{"formula": "aqueous cleavage of the Si-O bond of SiF3-OSO2OH (a cluster model of SiO2 in sulfuric acid) by HF", "case": "3 further explicit waters, etchant at 1 mol/L, associative path", "xc": "ωB97M-V/C-PCM//B3LYP-D4", "remark": "this method missed its lab check", "Gibbs energy of activation at 25 °C taken as the largest increase from the reactants or any preceding minimum [kJ/mol]": 28.6, "lg(k/s⁻¹) per bond from Eyring theory at 25 °C and c(etchant) = 1 mol/L": 7.8}
{"formula": "aqueous SiH(GeH3)(OH)-GeH3 + HF2⁻ reaction (Si–Ge cleavage, SiGe cluster model)", "case": "3 further explicit waters, etchant at 1 mol/L, associative path", "xc": "LC-ωPBE-D3(BJ)/SMD//B3LYP-D4", "remark": "this method missed its lab check; a lower path may exist; ωB97M-V's barriers for Ge and SiGe are far above those from measured etch rates", "Gibbs energy of activation at 25 °C taken as the largest increase from the reactants or any preceding minimum [kJ/mol]": 75.2, "lg(k/s⁻¹) per bond from Eyring theory at 25 °C and c(etchant) = 1 mol/L": -0.4}
{"formula": "aqueous cleavage of the Si-C bond of Si(OH)3-CH2NH2 (a cluster model of a low-k film, as made or after a plasma) by HF2⁻", "case": "3 further explicit waters, etchant at 1 mol/L, associative path", "xc": "ωB97M-V/C-PCM//B3LYP-D4", "remark": "this method missed its lab check; B3LYP-D4 and ωB97M-V disagree, so the saddle may be misplaced", "Gibbs energy of activation at 25 °C taken as the largest increase from the reactants or any preceding minimum [kJ/mol]": 99.3, "lg(k/s⁻¹) per bond from Eyring theory at 25 °C and c(etchant) = 1 mol/L": -4.6}
{"formula": "aqueous-phase Si–N bond breaking by HCl in silicon nitride modeled by the Si(NH2)2(OH)-NHSiH3 cluster", "case": "3 further explicit waters, etchant at 1 mol/L, its parts already together, associative path", "xc": "ωB97M-V/SMD//B3LYP-D4", "remark": "this method missed its lab check; probably overstates the barrier, as another protonated group would leave first; ωB97M-V's Si-N barriers are far below those from measured etch rates", "Gibbs energy of activation at 25 °C taken as the largest increase from the reactants or any preceding minimum [kJ/mol]": 103.0, "log10(k_Eyring/s⁻¹) per bond at 25 °C with 1 mol/L pre-associated etchant": -5.3}
{"formula": "aqueous-phase OH⁻-induced scission of the phosphorus–oxygen bond in PO(OH)2-OSi(OH)3 (a cluster representing phosphorus-doped silica glass)", "case": "3 further explicit waters, etchant at 1 mol/L, direct path with no adduct", "xc": "PBE0-D3(BJ)/SMD//B3LYP-D4", "remark": "this method missed its lab check", "Gibbs energy of activation at 25 °C taken as the largest increase from the reactants or any preceding minimum [kJ/mol]": 133.6, "lg(k/s⁻¹) per bond from Eyring theory at 25 °C and c(etchant) = 1 mol/L": -10.6}
{"formula": "aqueous Si–N bond cleavage in Si(NH2)2F-NHSiH3 (Si3N4 cluster model) by H2O with the assistance of H2SO4", "case": "3 further explicit waters, etchant at 1 mol/L, its parts already together, associative path", "xc": "LC-ωPBE-D3(BJ)/SMD//B3LYP-D4", "remark": "this method missed its lab check; probably overstates the barrier, as another protonated group would leave first; ωB97M-V's Si-N barriers are far below those from measured etch rates", "Gibbs energy of activation at 25 °C taken as the largest increase from the reactants or any preceding minimum [kJ/mol]": 74.1, "log10(k_Eyring/s⁻¹) per bond at 25 °C with 1 mol/L pre-associated etchant": -0.2}
{"formula": "breaking of the Ti-O bond in a cluster model of TiO2, Ti(OH)3-OTi(OH)3, by aqueous H2O2 along a pathway that preserves the latter's O-O bond", "case": "3 further explicit waters, etchant at 1 mol/L, a path on which the metal first binds the new group", "xc": "ωB97M-V/SMD//B3LYP-D4", "remark": "this method missed its lab check; the metal has fewer neighbors than in many solids, so may react far more easily than its film; the metal may hold too few waters; ωB97M-V's barriers on metals are below measured ones; forms with a further bridge, which can be much lower, were left out", "Gibbs energy of activation at 25 °C taken as the largest increase from the reactants or any preceding minimum [kJ/mol]": 61.9, "lg(k/s⁻¹) per bond from Eyring theory at 25 °C and c(etchant) = 1 mol/L": 2.0}
{"formula": "the aqueous cleavage of the Si-Si bond of SiH(GeH3)(SiH3)-SiH3 (a cluster model of SiGe) by HF2⁻", "case": "3 further explicit waters, etchant at 1 mol/L, an alternative to the lowest path found, direct path with no adduct", "xc": "LC-ωPBE-D3(BJ)/SMD//B3LYP-D4", "remark": "this method missed its lab check", "Gibbs energy of activation at 25 °C taken as the largest increase from the reactants or any preceding minimum [kJ/mol]": 147.6}
{"formula": "aqueous scission of the silicon–oxygen bond in Si(OH)2F-OSiH3 (a molecular model for SiO2) by H3PO4 in the presence of H3O⁺", "case": "3 further explicit waters, etchant at 1 mol/L, its parts already together, an alternative to the lowest path found, associative path", "xc": "LC-ωPBE-D3(BJ)/SMD//B3LYP-D4", "remark": "this method missed its lab check", "Gibbs energy of activation at 25 °C taken as the largest increase from the reactants or any preceding minimum [kJ/mol]": 63.5}
{"formula": "the aqueous cleavage of the Si-Ge bond of SiH(GeH3)(SiH3)-GeH3 (a cluster model of SiGe) by HF", "case": "3 further explicit waters, etchant at 1 mol/L, an alternative to the lowest path found, associative path", "xc": "LC-ωPBE-D3(BJ)/SMD//B3LYP-D4", "remark": "this method missed its lab check; ωB97M-V's barriers for Ge and SiGe are far above those from measured etch rates", "Gibbs energy of activation at 25 °C taken as the largest increase from the reactants or any preceding minimum [kJ/mol]": 119.9}
{"formula": "acid attack by H3O⁺ on the H-rich nitride or polysilazane model cluster SiH(NH2)2-NHSiH3 in water with hydrolysis of the Si–N bond", "case": "3 further explicit waters, etchant at 1 mol/L, associative path", "xc": "DLPNO-CCSD(T)/CBS//B3LYP-D4 plus ωB97M-V/SMD solvation", "remark": "this method missed its lab check; probably overstates the barrier, as another protonated group would leave first; another path, with a much lower barrier, may be taken instead; ωB97M-V's Si-N barriers are far below those from measured etch rates", "Gibbs energy of activation at 25 °C taken as the largest increase from the reactants or any preceding minimum [kJ/mol]": 68.1, "lg(k/s⁻¹) per bond from Eyring theory at 25 °C and c(etchant) = 1 mol/L": 0.9}
{"formula": "aqueous SiH3-SnH3 + HF2⁻ reaction (Si–Sn cleavage, SiGeSn cluster model)", "case": "3 further explicit waters, etchant at 1 mol/L, associative path", "xc": "PBE0-D3(BJ)/SMD//B3LYP-D4", "remark": "this method missed its lab check", "Gibbs energy of activation at 25 °C taken as the largest increase from the reactants or any preceding minimum [kJ/mol]": 60.6, "lg(k/s⁻¹) per bond from Eyring theory at 25 °C and c(etchant) = 1 mol/L": 2.2}
{"formula": "aqueous cleavage of the Hf-N bond of Hf(NH2)3-NHHf(NH2)3 (a cluster model of a nitrogen-rich nitride of Hf) by acid hydrolysis with H3O⁺", "case": "3 further explicit waters, etchant at 1 mol/L, hydrolysis", "xc": "PBE0-D3(BJ)/SMD//B3LYP-D4", "remark": "this method missed its lab check; the metal has fewer neighbors than in many solids, so may react far more easily than its film; the metal may hold too few waters; ωB97M-V's barriers on metals are below measured ones; forms with a further bridge, which can be much lower, were left out", "Gibbs energy of activation at 25 °C taken as the largest increase from the reactants or any preceding minimum [kJ/mol]": 30.3, "lg(k/s⁻¹) per bond from Eyring theory at 25 °C and c(etchant) = 1 mol/L": 7.5}
{"formula": "acid hydrolysis of the Si-O bond in the silicon oxynitride cluster model Si(NH2)(OH)2-OSiH3 by aqueous H3O⁺", "case": "3 further explicit waters, etchant at 1 mol/L, an alternative to the lowest path found, associative path", "xc": "ωB97M-V/SMD//B3LYP-D4", "remark": "this method missed its lab check", "Gibbs energy of activation at 25 °C taken as the largest increase from the reactants or any preceding minimum [kJ/mol]": 36.0}
{"formula": "the aqueous cleavage of the Si-N bond of SiF2-NH in the ring SiF2NH(SiH2NH)2 (a cluster model of silicon nitride) by HF2⁻", "case": "3 further explicit waters, etchant at 1 mol/L, associative path", "xc": "ωB97M-V/SMD//B3LYP-D4", "remark": "this method missed its lab check; ωB97M-V's Si-N barriers are far below those from measured etch rates", "Gibbs energy of activation at 25 °C taken as the largest increase from the reactants or any preceding minimum [kJ/mol]": 58.9, "lg(k/s⁻¹) per bond from Eyring theory at 25 °C and c(etchant) = 1 mol/L": 2.5, "common logarithm of the per-bond second-order rate constant k_2 in L mol⁻¹ s⁻¹ (Eyring theory, 25 °C, infinite dilution)": 2.5}
{"formula": "aqueous SiH2(GeH3)-GeH3 + OH⁻ reaction (Si–Ge cleavage, SiGe cluster model)", "case": "3 further explicit waters, etchant at 1 mol/L, associative path", "xc": "PBE0-D3(BJ)/SMD//B3LYP-D4", "remark": "this method missed its lab check; ωB97M-V's barriers for Ge and SiGe are far above those from measured etch rates", "Gibbs energy of activation at 25 °C taken as the largest increase from the reactants or any preceding minimum [kJ/mol]": 55.9, "lg(k/s⁻¹) per bond from Eyring theory at 25 °C and c(etchant) = 1 mol/L": 3.0}
{"formula": "breaking of the Al–N bond in the AlN model compound Al(OH)2(H2O)-NHAl(OH)2(H2O) by ethanoic acid under aqueous conditions", "case": "3 further explicit waters, etchant at 1 mol/L, a path on which the metal first binds the new group", "xc": "ωB97M-V/SMD//B3LYP-D4", "remark": "this method missed its lab check; the metal has fewer neighbors than in many solids, so may react far more easily than its film; the metal may hold too few waters; ωB97M-V's barriers on metals are below measured ones; forms with a further bridge, which can be much lower, were left out", "Gibbs energy of activation at 25 °C taken as the largest increase from the reactants or any preceding minimum [kJ/mol]": 51.1, "lg(k/s⁻¹) per bond from Eyring theory at 25 °C and c(etchant) = 1 mol/L": 3.8}
{"formula": "aqueous oxidation of the Si-H bond of Si(OSiH3)(SiH3)(OH)-H (a cluster model of silicon with oxygen) by HO2⁻", "case": "3 further explicit waters, etchant at 1 mol/L, multistep oxidation", "xc": "PBE0-D3(BJ)/SMD//B3LYP-D4", "remark": "this method missed its lab check", "Gibbs energy of activation at 25 °C taken as the largest increase from the reactants or any preceding minimum [kJ/mol]": 46.6, "lg(k/s⁻¹) per bond from Eyring theory at 25 °C and c(etchant) = 1 mol/L": 4.6}
{"formula": "the aqueous cleavage of the Ge-Ge bond of GeH(OH)2-GeH3 (a cluster model of germanium) by HF", "case": "3 further explicit waters, etchant at 1 mol/L, an alternative to the lowest path found, direct path with no adduct", "xc": "r²SCAN-D4/SMD//B3LYP-D4", "remark": "this method missed its lab check; ωB97M-V's barriers for Ge and SiGe are far above those from measured etch rates", "Gibbs energy of activation at 25 °C taken as the largest increase from the reactants or any preceding minimum [kJ/mol]": 135.0}
{"formula": "the aqueous cleavage of the Si-N bond of Si(OH)3-N(SiH3)2 (a cluster model of silicon nitride) by HF2⁻ with NH4⁺", "case": "3 further explicit waters, etchant at 1 mol/L, its parts already together, associative path", "xc": "PBE0-D3(BJ)/SMD//B3LYP-D4", "remark": "this method missed its lab check; ωB97M-V's Si-N barriers are far below those from measured etch rates", "Gibbs energy of activation at 25 °C taken as the largest increase from the reactants or any preceding minimum [kJ/mol]": 73.0, "log10(k_Eyring/s⁻¹) per bond at 25 °C with 1 mol/L pre-associated etchant": 0.0}
{"formula": "HCl-induced Si–O bond scission in Si(CH3)3–OSiH3 (low-k OSG cluster model) in water", "case": "3 further explicit waters, etchant at 1 mol/L, its parts already together, direct path with no adduct", "xc": "LC-ωPBE-D3(BJ)/SMD//B3LYP-D4", "remark": "this method missed its lab check", "Gibbs energy of activation at 25 °C taken as the largest increase from the reactants or any preceding minimum [kJ/mol]": 91.7, "log10(k_Eyring/s⁻¹) per bond at 25 °C with 1 mol/L pre-associated etchant": -3.3}
{"formula": "SiH2(OH)-Si(SiH3)2GeH3/OH⁻ etch reaction (SiGe cluster model, Si-Si bond breaking, aqueous)", "case": "3 further explicit waters, etchant at 1 mol/L, associative path", "xc": "PBE0-D3(BJ)/SMD//B3LYP-D4", "remark": "this method missed its lab check", "Gibbs energy of activation at 25 °C taken as the largest increase from the reactants or any preceding minimum [kJ/mol]": 61.3, "lg(k/s⁻¹) per bond from Eyring theory at 25 °C and c(etchant) = 1 mol/L": 2.1}
{"formula": "aqueous Nb–N bond cleavage by H2O in NbO(OH)2-NHNbO(OH)2 (oxidized Nb nitride surface cluster)", "case": "3 further explicit waters, in pure water, hydrolysis", "xc": "ωB97M-V/SMD//B3LYP-D4", "remark": "this method missed its lab check; the metal has fewer neighbors than in many solids, so may react far more easily than its film; the metal may hold too few waters; ωB97M-V's barriers on metals are below measured ones; forms with a further bridge, which can be much lower, were left out", "Gibbs energy of activation at 25 °C taken as the largest increase from the reactants or any preceding minimum [kJ/mol]": 24.0, "log10 of the per-bond transition state theory rate in s⁻¹ at 25 °C in pure H2O": 8.6}
{"formula": "aqueous-phase Zr–O bond breaking by the HF2⁻ anion in zirconium silicate modeled by the Zr(OH)3-OSi(OH)3 cluster", "case": "3 further explicit waters, etchant at 1 mol/L, a path on which the metal first binds the new group", "xc": "ωB97M-V/C-PCM//B3LYP-D4", "remark": "this method missed its lab check; the metal has fewer neighbors than in many solids, so may react far more easily than its film; the metal may hold too few waters; ωB97M-V's barriers on metals are below measured ones; forms with a further bridge, which can be much lower, were left out", "Gibbs energy of activation at 25 °C taken as the largest increase from the reactants or any preceding minimum [kJ/mol]": 64.2, "lg(k/s⁻¹) per bond from Eyring theory at 25 °C and c(etchant) = 1 mol/L": 1.5}